Simulation summary

1. Si, Zr(i) defect, net spin 2 μB at charge +2 and 3 μB at charge +1: HSE06 (remark: the spin is unsure) transition level above valence band (+2/+1) 0.27 eV, transition level below conduction band (+2/+1) 0.87 eV; vs measured: Si (Fd-3m): defect level above the valence band = 0.32 eV (single crystal, for Zr, double donor, interstitial Zr, DLTS)
2. gas-phase dissociative electron attachment e⁻ + HfCl3(NEtMe) → HfCl3⁻ + NEtMe: ωB97M-V//ωB97X-D3(BJ) (remark: not checked against measurements) thermochemical threshold energy at 0 K 2.88 eV
3. Al (Fm-3m), Si-O pair (Si on Al's site and interstitial O), 108-site supercell: r²SCAN Si-O distance (in the most stable configuration found) 3.29 Å
4. H-covered Ge(111) with one adatom bound to each topmost Ge, etch step (*Ge)3GeH + HF(g) + HF(g) → (*Ge)3GeF + HF(g) + H2(g) (HF replacing H, with a second HF as the proton's relay), 1.25 nm² cell: r2SCAN+rVV10 (remark: not checked against measurements) co-adsorption energy of both molecules before reaction (negative if bound) -0.56 eV, reaction energy (from the separated reactants to the separated products) -0.40 eV, reaction energy (from the separated reactants to the adsorbed products, before desorption) -0.89 eV, desorption energy of both gaseous products 0.49 eV
5. TiSi (Pnma), Cu(Ti) defect: r2SCAN + defect scattering theory (remark: not checked against measurements; only the initial slope, as a whole at.% may add far less) residual resistivity in the dilute limit (averaged over directions) 120 μΩ cm per at.%, residual resistivity in the dilute limit (along a) 128 μΩ cm per at.%, residual resistivity in the dilute limit (along b) 115 μΩ cm per at.%, residual resistivity in the dilute limit (along c) 117 μΩ cm per at.%
6. glassy InGaZnO4, In atom (with a share of the trapped electrons; neighbours O at 2.10, 2.10, 2.20, 2.29 and 2.42 Å; nearest metal Ga at 3.16 Å; 2.12 Å from the defect) at an O vacancy (charge 0; the missing O was bonded to 1 In, 1 Ga and 1 Zn; nearest metals Ga at 1.8 Å, In at 2.1 Å, Zn at 2.4 Å, Ga at 2.8 Å and Ga at 3.2 Å): r2SCAN ΔSCF (remark: not checked against measurements; a learned potential made the glass; it may ionize in a larger cell) core-level In 3d binding-energy shift (relative to its element's mean in the defect-free film) -0.56 eV
7. amorphous TiO2 surface with an OH density of 4.1 nm⁻², reaction O-H* + MoF6 → O-MoF5* + HF (with that O pulled off the surface in the product's settled form), 1.46 nm² cell: r2SCAN+rVV10 (remark: not checked against measurements; one patch of a glass that a learned potential made) reaction energy (from the separated reactants to the adsorbed products) -0.42 eV, reaction energy (from the separated reactants to the separated products) 0.04 eV, reaction energy (from the separated reactants to the separated products, with the surface annealed) -0.77 eV, desorption energy of the gaseous product 0.47 eV
8. Ca3Ti2O7 member of the Ruddlesden-Popper homologous series, (001) film at 0% biaxial strain, space group Cmc21, the ideal Ruddlesden-Popper cell's axes a ≤ b: LDA (remark: not checked against measurements) lattice constant a 3.786 Å, lattice constant b 3.786 Å, lattice constant c 19.066 Å, volume per formula unit 136.68 Å³, mean bond angle at the anions that join octahedra 155.1 degrees
9. monoclinic β polymorph of Ga2O3 (C2/m) with O-site H doping (site fraction 2.78%, dopant density 1.6×10²¹/cm³), periodic array of neutral dopants, site beside 3 Ga (1 of them tetrahedral), at the undoped r2SCAN lattice, site symmetry m, no spin-orbit coupling: LAK on r2SCAN geometries (remark: the same calculation in HSE06 missed its lab check; another form is close in energy, and other methods may prefer it) rise of the absorption edge (undoped host with as many electrons in rigid bands) 1.350 eV, optical effective mass (undoped host with as many electrons in rigid bands) 0.483 m_e, unscreened plasma energy (undoped host with as many electrons in rigid bands) 2.13 eV
10. clean (111) surface of copper, reaction AlMe2(OiPr) → AlMe(OiPr)* + Me* (AlMe2(OiPr) = isopropoxodimethylaluminium) at a full inhibitor layer of acetic acid (bound by AcOH → C2H3O2* + ½ H2; 6.7 per nm²), less one molecule per cell,, 1.48 nm² cell: r2SCAN+rVV10 (remark: an unconfirmed saddle; the inhibitors move aside, over an unknown barrier) Bader charge of the reacting Cu atom at the transition state 0.04 e, Bader charge of the reacting Al atom at the transition state 2.53 e, Bader charge of the reacting C atom at the transition state -0.65 e
11. a-InGaZnO (In:Ga:Zn = 5:1:6), Zn atom (bonded to 4 O; 3.16 Å from the defect) at an O vacancy holding one H (charge -1; as H on metal; the missing O was bonded to 2 In and 2 Zn; nearest metals Zn at 2.0 Å, Zn at 2.1 Å, In at 2.1 Å, In at 2.3 Å and In at 3.7 Å): HSE06 on r2SCAN geometries (remark: such values missed their lab check; a learned potential made the glass; metals trap two of the electrons, and in HSE06 such forms are almost never as stable as charge +1; includes a lasting rearrangement of the glass) quadrupole coupling C_Q of ⁶⁷Zn 13.6 MHz
12. FeB-type HfSi, r2SCAN structure, axes b < c < a: LAK ballistic conductance per area (across the (111) plane) 0.240 ×10¹⁵ S/m²
13. outward diffusion of O at the ferromagnetic Co(0001) surface, 2.1 O atoms/nm², from its most stable site up to 2.15 Å deep to that on the surface: r2SCAN+rVV10 on rescaled rev-vdW-DF2 geometries overall barrier (without zero-point energy) 0.19 eV
14. ZnO, Li(i) migration, path: the lowest for long-range travel along one line, charge +1: r²SCAN (remark: a rival form or path lies close; not checked against measurements) migration volume (positive if pressure raises the barrier) 1.1 Å³, slope of the migration barrier with tensile biaxial strain in the (001) plane -50 meV/%, slope of the migration barrier with tensile strain under uniaxial stress along [100] -13 meV/%
15. amorphous Al2O3 with 7.2 OH per nm², reaction O-[C3H9Si]* + MoOF4 → O-MoOF3* + [C3H9Si]F at a full inhibitor layer of (dimethylamino)trimethylsilane (bound by SiMe3(NMe2) + H* → SiC3H9* + C2H7N; 2.7 per nm²), 1.11 nm² cell, gas at 10 Pa: transition-state theory on optB88-vdW//r2SCAN+rVV10 (remark: not checked against measurements; an unconfirmed saddle; one patch of a glass that a learned potential made; the slab has a lower form; with estimated vibrations) log10 of the rate constant of the reaction from the adsorbed state in s⁻¹ (400 °C) 4.3
16. reaction MoCp(CO)2* → Mo(CO)2* + (Cp)* on Mo(111): RPBE//rev-vdW-DF2 (remark: DFT didn't follow the whole path) activation barrier from the adsorbed reactant 1.01 eV